crystal  case  theory  remark  lowest segregation energy, referenced to a substitutional site in bulk MoSi2 (negative values favour segregation) [eV]
Cl substituting for Si at the tetragonal MoSi2(110)/N-terminated WC-type TaN(0001) coincidence interface  A = 0.71 nm² per solute, coincidence lattice of 4:9 surface meshes, azimuthal rotation 0.1°, TaN strained by 2.8% and 2.5%  RPBE  not checked against measurements; an idealized interface, with no sites tried inside the TaN  -2.57
C occupying Si sites at the coincidence-lattice interface of tetragonal MoSi2(110) against N-terminated TiN(111)  A = 0.71 nm² per solute, coincidence lattice of 4:9 surface meshes, azimuthal rotation 0.1°, TiN strained by 0.9% and 0.6%  RPBE  not checked against measurements; an idealized interface, with no sites tried inside the TiN  -2.06
Sb substituting for Si at the metastable coincidence interface between tetragonal MoSi2(110) and O-terminated α-quartz SiO2(0001)  A = 1.59 nm² per solute, coincidence lattice of 9:7 surface meshes, azimuthal rotation 19°, SiO2 strained by 4.4% and 4%  RPBE  not checked against measurements; an idealized interface, with no sites tried inside the SiO2; the partner has distorted; the clean interface may be only metastable; the solute relaxes over 1 Å off that site  -1.66
S_Si substitution at the coincidence-site-lattice interface between tetragonal MoSi2(110) and β-Si3N4(0001)  A = 0.53 nm² per solute, coincidence lattice of 3:1 surface meshes, azimuthal rotation 29.9°, Si3N4 strained by 3.1% and 2.8%  RPBE  not checked against measurements; an idealized interface, with no sites tried inside the Si3N4  -1.90